Measurements on Al2O3 (phase not stated) find an electron affinity of 1.35 eV. According to LDA, a (010)-oriented Al2O3 surface (space group C2/c) (11.5 Å thick layer) has an electron affinity of 3.62 eV. According to PBEsol, GaFeHf4 (space group P4/mcc) has a C33 of 133.5 GPa, a C44 of 38.85 GPa, a ν_VRH of 0.346, a polycrystalline P-wave velocity of 3.643 km s⁻¹, an aggregate shear-wave velocity VS of 1.769 km s⁻¹ and a Debye temperature derived from elastic moduli of 223.8 K.